rev-vdW-DF2 gives the BH2OC(CF3)(CHC(CF3)(O)) adsorbate on Rh(100) (remark: a lower, chelated state may have been missed; some starts fell apart, so it may be short-lived) a shortest B-Rh distance (adsorbate B, surface Rh) of 2.18 Å, a shortest H-Rh distance (adsorbate H, surface Rh) of 1.64 Å, a shortest C-Rh distance (adsorbate C, surface Rh) of 2.10 Å, a shortest O-Rh distance (adsorbate O, surface Rh) of 2.11 Å, a d_max(B-H) within the adsorbate of 1.49 Å and a boron–oxygen bond length in the adsorbate of 1.40 Å.